First-principles data

compound, functional, remark, result
LiH(100) on a tetragonal HfO2(001) substrate, r²SCAN+rVV10, -, W_sep 0.72 J/m^2; minimum interfacial distance 1.84 Å; interfacial dipole energy -1.47 eV
SrCaSn(001) on a trigonal GeO2(10-10) substrate, r²SCAN+rVV10, -, minimum interfacial distance 2.11 Å
a-Zr0.9Al0.1O1.67N0.19/GaN, dielectric-dependent PBE0, a learned potential made the glass, computed gate dielectric bandgap 4.819 eV
Sn on BeTe(110), r2SCAN, -, interfacial energy σ 0.60 J/m^2
P63/mmc Hf(10-11) on I4122 CdAs2(110), r²SCAN+rVV10, -, minimum interfacial distance 2.58 Å; interfacial dipole energy 0.33 eV
Sc5Si3 on InGaAs2(110), r2SCAN, -, interfacial energy σ -0.52 J/m^2
"AgTa0.5Nb0.5O3/LaAl0.75Sc0.25O3, strained to LaGaO3 (001)", a dielectric-dependent hybrid + SOC, -, VBM of AgTa0.5Nb0.5O3 relative to LaAl0.75Sc0.25O3 0.771 eV; computed E_g(AgTa0.5Nb0.5O3) 2.602 eV; computed E_g(LaAl0.75Sc0.25O3) 6.087 eV
crystalline Hf3MoN4 on amorphous HfO2 with 4.5 O/nm² between them, r2SCAN, a learned potential made the glass; this method failed its lab check, "Φ_m,eff 4.211 eV"